Simulation summary

* Cl-passivated Ge(110), neutral In atom on Ge's site, surface supercell of 1.36 nm²: HSE06-D3(BJ)//r²SCAN+rVV10 (remark: r2SCAN+rVV10 missed its lab check; includes the strain of a crowded layer) segregation energy from the sixth atomic layer to the second atomic layer (negative if favourable) -0.02 eV, segregation energy from the sixth atomic layer to the third atomic layer (negative if favourable) -0.05 eV, segregation energy from the sixth atomic layer to the fourth atomic layer (negative if favourable) -0.06 eV, segregation energy from the sixth atomic layer to the top atomic layer, with that site's Cl gone to the gas as ½ Cl2 (negative if favourable) 0.76 eV
* hydrogen-terminated GaN(000-1) surface, neutral Y atom on Ga's site, 75% H coverage of the top-layer atoms, lateral cell area 1.05 nm²: ωB97M-V//r²SCAN+rVV10 (remark: r2SCAN+rVV10 missed its lab check) segregation energy from the sixth atomic layer to the second atomic layer (negative if favourable) -0.26 eV